r2SCAN+rVV10 predicts that Sc2(SeO3)3 (space group P63/m) has a formation energy of -1.97 eV per atom. In experiments on Sc2(SeO3)3 (amorphous), the formation enthalpy is -660.91 kcal/mol, or -2.0471 eV/atom (298 K, solution calorimetry).

r2SCAN+rVV10 gives rhombohedral Th₂SiTe₂ (space group R-3m) a formation energy of -1.04 eV per atom.

DFT (r2SCAN) gives trigonal NbTaC (space group P3m1) a formation energy of -0.64 eV per atom.

DFT (r2SCAN) predicts that tetragonal Ta₃Ca₂Li₂O₁₀ (space group I4/mmm) has a formation energy of -3.04 eV per atom.

DFT (r2SCAN) gives YCu3Al4O12 (space group Ia-3) a formation energy of -2.04 eV per atom.

DFT (r2SCAN) gives rhombohedral ReCaN₃ (space group R3c) a formation energy of -0.60 eV per atom.

r2SCAN+D4 predicts that triclinic CH₄O₂Se (space group P-1) has a formation energy of -0.47 eV per atom.

DFT (r2SCAN) predicts that orthorhombic AuAgGd (space group Imm2) has a formation energy of -0.55 eV per atom.

DFT (r2SCAN) gives orthorhombic ZnEuCsO₃ (space group Cmcm) a formation energy of -2.17 eV per atom.

DFT (r2SCAN) predicts that hexagonal NaCs₆SbTe (space group P-6) has a formation energy of -0.63 eV per atom.

r2SCAN+rVV10 gives tetragonal ZnMnLi₂P₂ (space group P4/nmm) a formation energy of -0.67 eV per atom.

r2SCAN0 predicts that CsClO3 (space group R3m) has a formation energy of -0.77 eV per atom. As measured, it has a formation enthalpy of -395.8 kJ/mol, or -0.8204 eV/atom (single crystal, 298 K).

DFT (r2SCAN) gives orthorhombic AlAgSi₂O₆ (space group Fmm2) a formation energy of -2.62 eV per atom.

r2SCAN+U gives NiFeReO6 (space group P42nm) a formation energy of -1.62 eV per atom.

r2SCAN+rVV10 gives trigonal NiMnO₄H₂ (space group P-3m1) a formation energy of -1.47 eV per atom.

DFT (r2SCAN) predicts that NiPdO2 (space group R-3m) has a formation energy of -0.90 eV per atom.

DFT (PBE) gives tetragonal Bi₄Pb₅Pd (space group I-4) a formation energy of -0.04 eV per atom.

DFT (PBE) gives orthorhombic Ni₂K₃O₄ (space group Cmcm) a formation energy of -1.22 eV per atom.

r2SCAN+rVV10 gives monoclinic CuLa₂CsSe₆ (space group C2/m) a formation energy of -1.51 eV per atom.

DFT (r2SCAN) predicts that tetragonal Fe₂RbO₄ (space group I-4) has a formation energy of -1.59 eV per atom.

DFT (r2SCAN) gives triclinic Ti₂NaO₄ (space group P1) a formation energy of -2.98 eV per atom.

r2SCAN+rVV10 predicts that rhombohedral yttrium monobromide (space group R-3m) has a formation energy of -1.46 eV per atom.

DFT (PBE) gives double perovskite BiYBa₂O₆ a formation energy of -2.41 eV per atom.

r2SCAN+U gives tetragonal FeLaKO₃Cl (space group P4/nmm) a formation energy of -2.47 eV per atom.